Computed values

Q: What does r2SCAN meta-GGA give for wurtzite AlN with Ga on 66.7% of the cation sites (stress-free, one quasi-random Ga32Al16N48 cell, uniform polarization reversal through the layered hexagonal structure) (remark: the same calculation in r2SCAN+rVV10 missed its lab check; real films switch at far lower fields)?
A: The forward-switching intrinsic E_c, from the steepest gradient of the energy–polarization path is 43.6 MV/cm and the intrinsic switching field from the maximum slope of the energy path, backward is 43.5 MV/cm.

Q: What does r2SCAN meta-GGA give for polar orthorhombic (Pca21) ZrO2 with La on 12.5% of the cation sites and F on 6.25% of the anion sites (stress-free, one quasi-random Zr28La4O60F4 cell, uniform polarization reversal through the tetragonal structure) (remark: the same calculation in r2SCAN+rVV10 missed its lab check; real films switch at far lower fields)?
A: The forward-switching intrinsic E_c, from the steepest gradient of the energy–polarization path is 8.4 MV/cm and the intrinsic switching field from the maximum slope of the energy path, backward is 3.7 MV/cm.